Computed values

amorphous ternary oxide containing gallium and zinc in a mole ratio of 2 to 1, O atom (bonded to 3 Ga at 1.86 to 1.94 Å), defect-free, melt-quenched sample 3
functional: HSE06 on r²SCAN geometries
remark: such values missed their lab check; a learned potential made the glass
¹⁷O C_Q: 6.59 MHz

amorphous Ga-Zn oxide (Ga:Zn = 5:1), O atom (bonded to 3 Ga; 2.76 Å from the defect) at interstitial H (charge -1; as H on metal; nearest metals Zn at 1.6 Å, Ga at 1.8 Å, Ga at 2.7 Å, Ga at 2.8 Å and Ga at 2.8 Å)
functional: LAK on r²SCAN geometries
remark: such values missed their lab check; a learned potential made the glass; usually not the lowest form at this charge
¹⁷O C_Q: 5.68 MHz

In-Ga-Zn oxide (amorphous, 3:2:1 metal atomic ratio), O atom (bonded to 3 In and 1 Zn; 3.18 Å from the defect) at an O vacancy holding two H (charge 0; as two H on metals; the missing O was bonded to 1 In, 1 Ga and 1 Zn; nearest metals Ga at 1.8 Å, Zn at 1.9 Å, In at 2.2 Å, Ga at 3.2 Å and Ga at 3.5 Å)
functional: HSE06 on r²SCAN geometries
remark: such values missed their lab check; a learned potential made the glass
¹⁷O C_Q: 2.38 MHz

amorphous In-Ga-Zn oxide (In:Ga:Zn = 2:1:3), O atom (bonded to 1 In, 2 Ga and 1 Zn; 2.94 Å from the defect) at interstitial H (charge +1; as a hydroxyl; nearest metals In at 2.6 Å, Ga at 2.6 Å, In at 2.7 Å, In at 3.1 Å and In at 3.2 Å)
functional: HSE06 on r²SCAN geometries
remark: such values missed their lab check; a learned potential made the glass; includes a lasting rearrangement of the glass
¹⁷O C_Q: 3.47 MHz

amorphous In-Ga-Zn oxide (In:Ga:Zn = 1:4:1), O atom (bonded to 3 Ga and 1 Zn at 1.84 to 2.23 Å), defect-free, quenched sample 8
functional: DFT-r2SCAN
remark: such values missed their lab check; a learned potential made the glass
¹⁷O C_Q: 3.33 MHz
electric field gradient asymmetry parameter: 0.74

amorphous ternary oxide containing indium and gallium in a mole ratio of 1 to 2, O atom (bonded to 3 Ga; 3.49 Å from the defect) at an O vacancy holding one H (charge +1; as H on metal; the missing O was bonded to 2 In and 2 Ga; nearest metals Ga at 1.9 Å, In at 2.1 Å, In at 2.3 Å, Ga at 2.5 Å and Ga at 3.7 Å)
functional: LAK on r²SCAN geometries
remark: such values missed their lab check; a learned potential made the glass; the structure isn't a minimum in HSE06
¹⁷O C_Q: 5.74 MHz

In-Ga-Zn oxide (amorphous, 2:3:1 metal atomic ratio), O atom (bonded to 2 In and 1 Ga; 1.71 Å from the defect) at an O vacancy (charge +2; the missing O was bonded to 2 In and 2 Ga; nearest metals Ga at 2.1 Å, In at 2.3 Å, Ga at 2.4 Å, In at 2.7 Å and Ga at 3.3 Å)
functional: LAK on r²SCAN geometries
remark: such values missed their lab check; a learned potential made the glass
¹⁷O C_Q: 3.87 MHz

amorphous ternary oxide containing gallium and zinc in a mole ratio of 1 to 5, O atom (bonded to 3 Zn at 1.92 to 1.98 Å), defect-free, melt-quenched sample 7
functional: DFT-r2SCAN
remark: such values missed their lab check; a learned potential made the glass
¹⁷O C_Q: 3.65 MHz
electric field gradient asymmetry parameter: 0.11

amorphous ternary oxide containing gallium and zinc in a mole ratio of 1 to 1, O atom (bonded to 2 Ga and 2 Zn; 3.68 Å from the defect) at interstitial H (charge +1; as a hydroxyl; nearest metals Ga at 2.4 Å, Zn at 2.4 Å, Ga at 3.0 Å, Zn at 3.1 Å and Zn at 3.5 Å)
functional: DFT-r2SCAN
remark: such values missed their lab check; a learned potential made the glass
¹⁷O C_Q: 2.43 MHz
electric field gradient asymmetry parameter: 0.73

amorphous In-Ga oxide (In:Ga = 1:5), O atom (bonded to 1 In and 2 Ga; 3.45 Å from the defect) at an O vacancy holding one H (charge +1; as H on metal; the missing O was bonded to 1 In and 2 Ga; nearest metals Ga at 1.7 Å, In at 2.1 Å, Ga at 2.3 Å, Ga at 3.2 Å and Ga at 3.4 Å)
functional: HSE06 on r²SCAN geometries
remark: such values missed their lab check; a learned potential made the glass
¹⁷O C_Q: 6.01 MHz

amorphous In-Zn oxide (In:Zn = 2:1), O atom (bonded to 3 In and 1 Zn at 1.99 to 2.33 Å), defect-free, quenched sample 7
functional: DFT-r2SCAN
remark: such values missed their lab check; a learned potential made the glass
¹⁷O C_Q: -2.92 MHz
electric field gradient asymmetry parameter: 0.37

amorphous ternary oxide containing indium and zinc in a mole ratio of 1 to 3, O atom (bonded to 4 Zn; 3.08 Å from the defect) at interstitial H (charge +1; as a hydroxyl; nearest metals Zn at 2.4 Å, Zn at 2.5 Å, In at 2.6 Å, In at 2.9 Å and Zn at 2.9 Å)
functional: LAK on r²SCAN geometries
remark: such values missed their lab check; a learned potential made the glass; includes a lasting rearrangement of the glass; the sign means little, as η is near 1
¹⁷O C_Q: -1.41 MHz